Simulation summary

* SrAg2Te2 (I4/mmm): r²SCAN-L theoretical E_g (direct) 0.942 eV
* tetragonal In1 Y2 Zn1 (P4/mmm): PET-MAD-S 1.6 (machine-learned potential) lowest q = 0 optical phonon frequency ν_opt (minus sign if imaginary) 96.68 cm⁻¹
* triclinic F6 Fe1 Ge2 (P1̄), biaxially strained by -2% in the (001) plane: rev-vdW-DF2 cell volume per atom 15.5 Å3/atom
* rhombohedral Al4 Rh1 Ru2 (R3̄m): LAK E_f -0.67 eV atom⁻¹
* tetragonal Mg1 S1 Se4 Zn4 (I4̄m2), same cell size and shape as CdZn₄SSe₄: PET-OMat-S (machine-learned potential) elastic stiffness constant C44 32.41 GPa, ν (Hill average) 0.286, polycrystalline longitudinal sound velocity 4.368 km s⁻¹, v_t (polycrystal) 2.392 km s⁻¹, Debye temperature (elastic) 275.1 K
* tetragonal Al1 C1 Fe2 Pt1 (P4/mmm), same cell size and shape as Fe₂NiAlC: DFT-LDA density of states within about 0.2 eV of the Fermi energy 0.686 states/eV per atom, maximum spin magnetic moment on a single atom 0.000 Bohr magnetons
* monoclinic C₁₈H₈N₄O₂ (C2/m), P = 0.5 GPa: SG4 (remark: doubtful) average electron effective mass 1.55 m0
* tetragonal Ag5 F4 I1 (I4/m), biaxially strained by +1.5% in the (001) plane: r2SCAN meta-GGA cell volume per atom 17.5 Å3/atom